{"formula": "Y4TeSe3", "sg": "P63/mmc", "xc": "r2SCAN+rVV10", "EFG Vzz (Te) [×10²¹ V/m²]": 8.12, "η of the EFG at Te": 0.00}
{"formula": "AuAsF6", "sg": "No. 15", "xc": "r2SCAN shifted to the HSE06 gap", "direct absorption onset at α = 1 μm⁻¹ [eV]": 3.68, "computed energy difference ΔE (absorption onset minus band gap) [eV]": 0.28, "direct absorption onset at α = 10 μm⁻¹ [eV]": 7.53, "optical absorption coefficient for vertical transitions at a wavelength of 589 nm [per μm]": 0.00, "ideal solar conversion efficiency of a 0.5 micron thick PV cell without phonon-assisted absorption [%]": 0.6}
{"formula": "Zn5In", "sg": "P4/mmm", "xc": "r2SCAN meta-GGA", "ħω_p (intraband, unscreened) [eV]": 10.48, "lowest unscreened intraband plasma energy over electric-field directions [eV]": 9.77, "lowest plasmon excitation energy [eV]": 11.87, "plasmonic quality factor −ε1/ε2 at 633 nm": 1.4, "αs (opaque sample) [%]": 10, "luminous transmittance T_lum for a 10 nm thin film [%]": 13}
{"formula": "Bi3SnAu3", "sg": "No. 148", "case": "119Sn Mössbauer spectrum", "xc": "r2SCAN+rVV10", "chemical isomer shift of tin relative to SnO2 or CaSnO3 [mm/s]": 2.58, "quadrupolar splitting for Sn [mm/s]": -0.33, "EFG Vzz (Sn) [×10²¹ V/m²]": 3.97, "η of the EFG at Sn": 0.00}